DFT results

We ran DFT-PBEsol on anatase TiO2 and found that its conduction-band effective mass is 0.56 m_e. When it is measured, the electron mass is 1 m_e (anatase, approximate).

We ran DFT (LDA) on zinc-blende ZnS [F-43m] (+0.8% biaxial strain in the (001) plane) and found that its conduction-band effective mass is 0.17 m_e. In the lab, unstrained ZnS (cubic, F-43m) shows an electron mass of 0.34 m_e.

When a sheet of GeP is calculated with DFT (LDA), the conduction-band effective mass is 0.25 m_e.

When CdSiCS [P3m1, #156] (uniaxially strained by -1% along [0001]) is calculated with DFT-PBEsol, the conduction-band effective mass is 0.32 m_e.